PBEsol predicts that Mg2Ti2C (R-3m) has an electrical resistivity at 300 K of 28.2 uOhm cm.

HSE06, of the electrons alone, at long wavelengths gives LiAl(CN2)2 (C2/m) a birefringence δ of 0.577 and a refractive index (RI) of 1.841.

r2SCAN+rVV10 predicts that tetragonal HgCl (mercurous chloride) (I4/mmm) has a ΔE_f of -0.74 eV per atom. Measurements on it find a formation enthalpy of -265.37 kJ/mol for Hg2Cl2 (calomel, 298 K).

isotropic Eliashberg theory in PBEsol predicts that tetragonal ThIr2Ge2 (P4/nmm) has a superconducting T_c within the isotropic approximation to Eliashberg theory of 2.9 K.

r2SCAN gives Pd5HgSb (P4/mmm) a cell volume per atom of 17.4 Å³/atom.

r2SCAN predicts that B2 MgAu (Pm-3m) has a magnetic moment per atom of 0.00 μB per atom.

derived from perturbation theory for the dielectric response (r2SCAN) gives tetragonal TlPdPS4 (I4/mcm) a maximum principal refractive index n_max of 2.70 and a mean Born effective charge Z* of palladium of 0.17 e.

r2SCAN predicts that orthorhombic CaCl2 (calcium chloride) (Pca21) has a calculated density of 2.43 g/cm³, an energy relative to competing phases of 9 meV/atom and an atomization energy per atom of 4.29 eV per atom. In experiments on CaCl2 (Pnnm), the density is 2.15 g/cm³ (given as specific gravity) and the cohesive energy is 1217.4 kJ/mol (298 K, standard enthalpy of atomisation).